First-principles data

Compound; Space group; Case; Functional; Remark; Result
bare (110) face of RuAl; -; C atom (bonded to 2 H, and to 2 Ru and Al of the surface) of intact adsorbed CH2, surface coverage 1.00 nm⁻²; r2SCAN on r2SCAN+rVV10 geometries; -; "ground-state Bader charge of C -0.68 e; C Bader charge (core-hole state, incl. hole charge) -1.26 e; ΔN_Bader of the adsorbate (core-hole state minus ground state, overestimates charge transfer) 0.88"
α-BeO; -; Be-site Ge, defect charge +2, concentration 1e20 cm⁻³, carrier-phonon scattering not included; r2SCAN + T-matrix and Boltzmann transport; "this method missed its lab check on dopants that give free carriers; the defect's scattering is probably a little low"; "in-plane (⊥ c) lattice thermal conductivity at 300 K 149 W/(m·K); lattice contribution to the thermal conductivity in the c direction at 300 K 147 W/(m·K)"
Si27C18O45H54 model of organosilicate glass (SiCOH) with a methyl-to-silicon ratio of 2:3; -; reaction Si-CH3 + HBr → Si-Br + CH4 of one molecule with one Si-CH3 bond, at a typical Si–C linkage of 1.84 Å, target Si bonded to 3 O and 1 C, leaving C to 3 H and 1 Si, with Si–C–X angles of 110°, 112° and 112°; r2SCAN+rVV10; "this method missed its lab check on reaction energies; the glass is a bond-switching model"; "reaction free energy (25 °C, 1 bar of each gas, by-product in the gas phase) -0.87 eV; reaction free energy (400 °C, 1 bar of each gas, by-product in the gas phase) -0.82 eV; reaction free energy (900 °C, 1 bar of each gas, by-product in the gas phase) -0.72 eV"
polar orthorhombic (Pca21) ZrO2 with Mg on 3.12% of the cation sites and compensating vacancies on 1.56% of the O sites; -; clamped to the polar phase's (001) plane at +2% biaxial strain, in its own lowest orientation, one quasi-random Zr31MgO63 cell; DFT (LDA); not checked against measurements; "smallest of the three pseudocubic lattice parameters 4.949 Å; intermediate pseudocubic lattice parameter 5.115 Å; longest edge of the pseudocubic cell 5.307 Å"
the gas-phase reaction HF + Si(OSiH3)3 → H + SiF(OSiH3)3; -; "second reactant: a molecular model of an E′ centre, which is a threefold Si with an unpaired electron; surface modeled: silica"; ωB97M-V//ωB97X-D3(BJ); not checked against measurements; activation enthalpy at 298 K relative to the separated reactants on the doublet surface 44.3 kJ mol⁻¹
rutile TiO2; P4_2/mnm; O-site Br; r2SCAN with HSE06 band edges + a polaron self-interaction correction; this method missed its lab check on levels; "zero-phonon line (ZPL) for hole capture at q = 0 3.21 eV; relaxation energy for hole capture in charge state 0 0.62 eV; avg. phonon energy (h⁺ capture at q = 0) 80 meV; lower bound on the Huang–Rhys factor S for hole capture in charge state 0 7.7; classical nonradiative hole-trapping barrier (defect charge 0 before capture) 2.72 eV; emission FWHM at 300 K for hole capture in charge state 0 0.55 eV"
Y–Cd pair (neutral atoms, isolated); -; lowest-lying state found, taken as positive with the positive pole at Cd; scalar-relativistic r2SCAN; -; "dipole moment function μ(R) at R = 1.3 Å -6.56 D; dipole moment function μ(R) at R = 1.4 Å -6.67 D; dipole moment function μ(R) at R = 1.5 Å -6.62 D; dipole moment function μ(R) at R = 1.6 Å -3.17 D; dipole moment function μ(R) at R = 1.8 Å -2.76 D; dipole moment function μ(R) at R = 2 Å -2.35 D"
SiH3OCH(CH2N(CH3)2)(CH3) adsorbed on Ni/Si-terminated NiSi(010) (axes b < a < c); -; -; rev-vdW-DF2; this method missed its lab check; "adsorption energy ΔE_ads (exothermic negative) -1.62 eV; formation energy referenced to gas-phase CH4, NH3, H2O, SiH4 and H2 2.20 eV"
a-InGaZnO4 model prepared by cooling at 270 K/ps; -; Ga atom (bonded to 5 O at 1.85 to 2.03 Å) (the higher in coupling of 2 such), pristine, quenched model 3; LAK on r2SCAN geometries; "such values missed their lab check; a learned potential made the glass; the sign means little, as η is near 1"; gallium-71 quadrupolar coupling C_Q 11.7 MHz
rearranged NH2/NH-terminated amorphous Si3N4 after adsorption of 5.2 HCl/nm²; -; 1.16 nm² supercell; r2SCAN+rVV10; "a rebuilt layer, which a real surface needn't reach; one patch of a glass that a learned potential made"; "initial mean Bader charge on lifted surface N with 1 bonds to added H -2.40 e; mean Bader charge of lifted surface N bonded to 1 H from the added atoms, after modification -2.03 e; average pre-modification N–Si bond distance over the unbroken backbonds of lifted surface N coordinated to 1 added H 1.721 Å; mean d(N–Si) of intact back bonds after modification (lifted surface N bearing 1 added H) 1.692 Å"
Si; -; pair made of a substitutional C dopant and a substitutional Zn dopant, total magnetic moment 1 μB for q = -1 and 0 μB for q = -2; DFT-HSE06; such values missed their lab check; "reorganization energy in charge state -1, from the optimized geometry of charge state -2 0.14 eV; Huang–Rhys factor on the q = -1 potential energy surface, starting from the q = -2 structure 6.2; effective phonon energy ħΩ in charge state -1, along the -1/-2 configuration coordinate 23 meV; reorganization energy in charge state -2, from the optimized geometry of charge state -1 0.18 eV; Huang–Rhys factor on the q = -2 potential energy surface, starting from the q = -1 structure 6.6; effective phonon energy ħΩ in charge state -2, along the -1/-2 configuration coordinate 27 meV"
intermediate in the insertion reaction MoOCl3 + SiH2 → MoO(SiH2Cl)Cl2 in the gas phase; -; doublet, with both the old and the new bonds; r2SCAN-D4//ωB97X-D3(BJ); not checked against measurements; enthalpy minus the summed enthalpies of the isolated reactants, all at 298 K -231.0 kJ mol⁻¹